DFT results

Task: estimate the PBEsol result for a (0001) film of FeRu3 (about 8 Å thick, with Rh for the outermost Fe) (remark: doubtful).
Answer: N(E) within ~0.2 eV of EF 1.137 states/eV per atom

Q: What does PBE+D4 give for a neutral Al vacancy (next to 6 Al, 1 Cd and 3 Cu) in Cu3CdAl8 [Cmmm] (24-atom cell)?
A: The N(E) within ~0.4 eV of EF is 0.313 states/eV per atom.

Task: estimate the PET-OMAD-S+D3(BJ) (machine-learned potential) result for Sc2InAlN4 [P3m1].
Answer: bulk elastic modulus 148 GPa

Q: What does r2SCAN give for Al1 Mg1 [Pmma, orthorhombic]?
A: The V/N is 18.7 Å³/atom.

Task: estimate the PBE result for In substituting for Si in GeSiC2 [R3m] (1 in 7).
Answer: energy of substitution 1.98 eV

Q: What does PBE give for β-yttrium disilicate (110) [C2/m, monoclinic] (t_film = 16.3 Å)?
A: The E_vac − E_VBM is 6.31 eV.

Task: estimate the PET-OMat-S (machine-learned potential) result for a substitutional Sn impurity at the Si site (Sn_Si) (next to 4 Pt, 3 Ti and 2 Zr) in ordered Zr₀.₅Ti₀.₅PtSi [Pmn2₁, orthorhombic] (substituted fraction x = 1/8).
Answer: energy of substitution 1.69 eV

Task: estimate the r2SCAN+D3(BJ)-ATM result for Ag1 Al2 Ti1 (110) [P4/mmm, tetragonal] (t_film = 8.1 Å).
Answer: surface energy γ 1.68 J/m^2

Q: What does PBEsol give for the (010) surface of Au2O3 [Fdd2] (9.6 Å film)?
A: The E_vac − E_CBM is 6.34 eV.

Q: What does PBEsol give for a substitutional Sb impurity at the S site (Sb_S) (site 2 of 3) in Cd5 S5 Se1 Zn1 [P2, monoclinic] (substituted fraction x = 1/10) (remark: doubtful)?
A: The total magnetization of the cell is 0.333 μ_B and the maximum spin magnetic moment on a single atom is 0.076 μ_B.

Task: estimate the PBEsol result for a substitutional P impurity at the N site (P_N) (site 3 of 6) in Al1 Ga5 N6 [Cm, monoclinic] (substituted fraction x = 1/18).
Answer: energy of substitution 2.62 eV

Q: What does r2SCAN give for Be1 Cd4 Se2 Te3 (010) [Cm, monoclinic] (t_film = 8.6 Å)?
A: The E_vac − E_CBM is 3.77 eV.